Computed values

Formula	System	Functional	Remark	Result
1L Al₂S₂Se (α-In₂Se₃ prototype, bottom→top S-Al-S-Al-Se)	the polar form is the one with its fourfold metal below, in a form with sixfold metals and the middle anion off-centre, on its own relaxed lattice	LDA	not checked against measurements	E − E_polar 47.55 meV per 5-atom cell
α-In₂Se₃-type GaInSe₃ QL, atomic order Se-Ga-Se-In-Se (bottom first)	polarization-flipped form with the fourfold metal on top, at the lattice of the polar form with the fourfold metal at the bottom	HSE06 on r2SCAN+rVV10 geometries	not checked against measurements	E − E_polar 417.80 meV per 5-atom cell; change in electrostatic potential from the vacuum below to the vacuum above 1.188 V
an α-In2Se3-type monolayer of In2SSe2 (Se-In-S-In-Se from the bottom)	in a form with sixfold metals and the middle anion off-centre, on its own relaxed lattice	r2SCAN	not checked against measurements	E − E_polar 71.66 meV per 5-atom cell
1L Ga₂SSe₂ (α-In₂Se₃ prototype, bottom→top Se-Ga-S-Ga-Se)	in a form that is polar, but stacked as AbBaC, on the polar form's lattice	PBEsol	not checked against measurements	E − E_polar 14.73 meV per 5-atom cell
1L Ga₂Se₂Te (α-In₂Se₃ prototype, bottom→top Se-Ga-Te-Ga-Se)	in a form with one fourfold metal, as in the polar form, but sheared, on its own relaxed lattice	r2SCAN	not checked against measurements; rough, as the gap is nearly or fully closed; the gap closes away from the polar form, so it's sensitive to the k-mesh; the polar form is unstable	E − E_polar -10.09 meV per 5-atom cell
1L In₂S₂Se (α-In₂Se₃ prototype, bottom→top S-In-S-In-Se)	relative to the polar form with its fourfold metal at the bottom, polarity-reversed form, own relaxed lattice	PBEsol	not checked against measurements	E − E_polar 0.08 meV per 5-atom cell
α-In₂Se₃-type AlGaTe₃ QL, atomic order Te-Al-Te-Ga-Te (bottom first)	relative to the polar form with its fourfold metal at the bottom, AbCaB form (both metals sixfold, middle anion centred), on the polar lattice	HSE06 on r2SCAN+rVV10 geometries	not checked against measurements; the polar form is unstable	E − E_polar 274.87 meV per 5-atom cell
α-In₂Se₃-type AlGaSeTe₂ monolayer, atomic planes Te/Al/Se/Ga/Te from bottom to top	polarization-flipped form with the fourfold metal on top, at the lattice of the polar form with the fourfold metal at the bottom	PBEsol	not checked against measurements; the gap closes away from the polar form, so it's sensitive to the k-mesh; the polar form is unstable	E − E_polar -373.20 meV per 5-atom cell